Task: estimate the r2SCAN+D3(BJ) result for ordered W0.75Mo0.25S0.5SeTe0.5 [#156].
Answer: volume 21.0 Å^3/atom